Simulation summary

At the HSE06+D3 level, a 2D sheet of PtHfS3Se (#6) (1-layer-thick film) (remark: doubtful) shows an ionization energy of 6.59 eV.
At the DFT-LDA level, the (11-20) surface of Pb2Cd2SnSe5 (R-3m) (8.4 Å film) shows an ionization energy of 4.77 eV.
At the HLE17 level, a 2D sheet of InBiSb2Te6 (remark: doubtful) shows an ionization energy of 6.36 eV.
According to HSE06 hybrid DFT, the (110) surface of ZnV2O6 (Amm2) (3.7 Å film) has an ionization energy of 8.71 eV.
According to HSE06 hybrid DFT, the (11-20) surface of In4N3As (P3m1) (9.2 Å film) has an ionization energy of 4.78 eV.
At the HSEsol level, the (100) surface plane of AuAgCs2Cl2Br4 (#139) (thickness t = 11.3 Å) shows an ionization energy of 6.92 eV.
At the SCAN+rVV10 level, the (010) surface of BaO6Cl2 (Fdd2) (13.3 Å film) shows an ionization energy of 7.56 eV.
According to DFT (PBEsol), the (11-20) surface plane of SnPbK2As2 (#156) (thickness t = 6.3 Å) has an ionization energy of 3.49 eV.
According to r2SCAN meta-GGA, a 2D sheet of GaRhSe3 has an ionization energy of 5.81 eV.
According to r2SCAN meta-GGA, the (11-20) surface plane of In5NAs3Sb (#160) (thickness t = 6.3 Å) has an ionization energy of 5.06 eV.
According to HISS, a sheet of HfTiPt2Se8 (C2) (2 layers) (remark: doubtful: the cells may differ in a second way, such as a distortion that only some of them made, so their differences needn't come from the stated change) has an ionization energy of 6.16 eV.
At the DFT-LDA level, the (001) surface plane of CaCs2F4 (#139) (thickness t = 7.4 Å) shows an ionization energy of 6.03 eV.